Computed values

a-InGaZnO4 (low density, 5.24 g/cc), O atom (bonded to 2 In and 2 Ga at 1.89 to 2.63 Å), defect-free quenched configuration #4
functional: HSE06 on r2SCAN geometries
remark: such values missed their lab check; a learned potential made the glass
¹⁷O quadrupole coupling C_Q (eQV_zz/h): 2.66 MHz